First-principles data

PBEsol on HSE06 geometries run on ZnGaInO4 in #10, Li_Zn, Ga and Zn ordered in rows, charge +1, spin 1, about C1 symmetry finished: spin population summed over all Ga atoms = -0.03 electrons, spin population summed over all In atoms = 0.00 electrons, spin population summed over all Li atoms = -0.01 electrons, spin population summed over all O atoms = 1.91 electrons, spin population summed over all Zn atoms = 0.12 electrons
DD-PBE0 on HSE06 geometries run on wurtzite GaN in #186, Ti_Ga, 0 charge state, S = 1/2, symmetry close to Cs finished: spin population summed over all Ga atoms = 0.06 electrons, spin population summed over all N atoms = 0.07 electrons, spin population summed over all Ti atoms = 0.87 electrons
DD-PBE0 on HSE06 geometries run on diamond cubic Si, (In_Si–Ga_Si) defect complex, q = -1, S = 1/2, approximately C_3v symmetry finished: spin population summed over all Ga atoms = 0.26 electrons, spin population summed over all In atoms = 0.21 electrons, spin population summed over all Si atoms = 0.53 electrons
DD-PBE0 on HSE06 geometries run on beta-Ga2O3 in C2/m, Na on Ga's site, charge -1, spin 1/2, on the Ga site with 6 O at a mean 2.00 Å, about C1 symmetry finished: spin population summed over all Ga atoms = -0.01 electrons, spin population summed over all Na atoms = 0.00 electrons, spin population summed over all O atoms = 1.01 electrons
HSE06 run on rutile (TiO2), Ga_Ti, charge q = +1, electron spin 1, symmetry ≈ Cs finished: spin population summed over all Ga atoms = -0.01 electrons, spin population summed over all O atoms = 2.12 electrons, spin population summed over all Ti atoms = -0.10 electrons